DFT results

Calculations on ruthenium thermal ALD on the Ru(0001) surface by alternating Ru(Me-amd)2(CO)2 and NH3 pulses (doses: 10 Pa for 2 s then 100 Pa for 10 s, with 5 s purges, Me-amd: N,N'-dimethylacetamidinate) with a mean-field microkinetic model on r2SCAN+rVV10//rev-vdW-DF2 (worse than guessing on published processes) (remark: this model missed its lab check; the model has no sink for the precursor's carbon, so any that stays limits growth) yield a lowest temperature of the ALD window (scanned from 50 to 400 °C) of 375 °C.
With a mean-field microkinetic model on rev-vdW-DF2 (worse than guessing on published processes), we obtain for the thermal AB cycle for Ir ALD on Ir(111) (A: (MeCp)Ir(chd), B: O2) (doses: 10 Pa for 2 s then 100 Pa for 10 s, with 5 s purges, chd: 1,3-cyclohexadiene) (remark: this model missed its lab check; the model has no sink for the precursor's carbon, so any that stays limits growth; rests on which adsorbates are assumed to crowd each other; the precursor may go on decomposing, so the real window may end far lower; the film may be impure) a lowest temperature of the ALD window (scanned from 50 to 400 °C) of 225 °C.
With a mean-field microkinetic model on rev-vdW-DF2 (worse than guessing on published processes), we obtain for thermal ALD of rhodium on Rh(111) with [RhCl(CO)2]2 as the precursor and N2H4 as the co-reactant (doses: 10 Pa for 2 s then 100 Pa for 10 s, with 5 s purges) (remark: this model missed its lab check; the model has no sink for the precursor's carbon, so any that stays limits growth; near this end, growth may be false, as it's under a layer whose volatility is assumed) a lowest temperature of the ALD window (scanned from 50 to 400 °C) of 150 °C.